Crystal	Space group	Case	Functional	Result
3C-SiC:NV⁻ (side Ge, back Sn, strain ε = (+2%, +0.8%, 0%))	-	-	PBE spin-spin tensor	zero-field splitting parameter D 1448 MHz
orthorhombic Nb2Sr2O7	No. 74	-	r²SCAN	total magnetic moment per atom 0.00 μB per atom
CaLu3O2N2	R-3m	-	GGA-PBE	ρ_calc 9.62 g/cc; signed distance to the hull of all other phases (positive above) -5 meV atom⁻¹; cohesive energy 6.26 eV atom⁻¹; electronic density of states at the Fermi level N(E_F) 0.13 per eV per atom
hexagonal Ir3Ho5(0001) slab	No. 193	terminated at a different atomic plane	r²SCAN	work function φ 2.96 eV
tetragonal Ga5InZr2	No. 139	H in an interstitial position	r²SCAN	H–host binding energy for a single guest atom -0.76 eV; effective volume of one added hydrogen atom 5.2 Å³; change in total magnetic moment of the cell on adding one H atom 0.00 μB
NaIr2As2	I4/mmm	-	r²SCAN	ρ_calc 9.34 g/cc; cohesive energy 4.64 eV atom⁻¹; electronic density of states at the Fermi level N(E_F) 0.26 per eV per atom
tetragonal Rh2CsAsP	No. 107	-	GGA-PBE	V/N 23.6 Å³ per atom
Pb2CdO2Cl2	C2/m	-	r2SCAN+rVV10	V/N 21.4 Å³ per atom